Computed values

Q: What does MS0 give for the Y_La defect in rhombohedral LiLa₂FeO₆ (No. 148) (sublattice concentration 1/8) (remark: not the ground state)?
A: The total magnetic moment per cell is 12 Bohr magnetons and the maximum local spin moment is 2.361 Bohr magnetons.

Q: What does AM05 give for Co substituting for Li in LiCa2NTe (P4/mmm) (1 in 6) (remark: doubtful: the moment doesn't fit the electron count, so bands are partly filled on this k-mesh)?
A: The total magnetic moment per cell is 2.213 Bohr magnetons and the maximum local spin moment is 1.743 Bohr magnetons.

Q: What does DFT (LDA) give for the Ga_W defect in ReO3-type WO₃ (sublattice concentration 1/8) (remark: doubtful)?
A: The total magnetic moment per cell is 0.015 Bohr magnetons and the maximum local spin moment is 0.001 Bohr magnetons.

Q: What does DFT-PBEsol give for a neutral Bi vacancy (8-fold site) in HfZr2Ni4Bi4 (Fmm2) (33-atom cell) (remark: doubtful: the moment doesn't fit the electron count, so bands are partly filled on this k-mesh)?
A: The total magnetic moment per cell is 0.557 Bohr magnetons and the maximum local spin moment is 0.056 Bohr magnetons.

Task: estimate the DFT (LDA) result for Bi substituting for Te in MnZn3Te4 (P-42m) (1 in 16).
Answer: total magnetic moment per cell 0.996 Bohr magnetons and maximum local spin moment 4.558 Bohr magnetons

Task: estimate the DFT-PBEsol result for the Cu_Zn defect (site 5 of 5) in monoclinic MgZn₇SSe₇ (No. 8) (x_Cu = 7.14%) (remark: doubtful).
Answer: total magnetic moment per cell 0.432 Bohr magnetons and maximum local spin moment 0.128 Bohr magnetons

Task: estimate the DFT-r2SCAN result for the I_Na× defect in monoclinic NaIn₂GaI₄ (No. 10) (cell size N_atoms = 32) (remark: doubtful: the moment doesn't fit the electron count, so bands are partly filled on this k-mesh).
Answer: total magnetic moment per cell 0.661 Bohr magnetons and maximum local spin moment 0.111 Bohr magnetons

Q: What does DFT-r2SCAN give for the Co_Zn defect in cubic Zn₃N₂ (No. 206) (sublattice concentration 1/24)?
A: The total magnetic moment per cell is 3.074 Bohr magnetons and the maximum local spin moment is 2.350 Bohr magnetons.